{"formula": "NbRhCo2Ni2", "sg": "Imm2", "xc": "DFT-r2SCAN", "mean distance from Co to its 6 nearest neighbours [Å]": 2.338}
{"formula": "H2AlCoO4", "sg": "Cm", "xc": "r²SCAN+rVV10", "mean distance from Co to its 6 nearest neighbours [Å]": 1.906, "mean distance from Al to its 6 nearest neighbours [Å]": 1.896}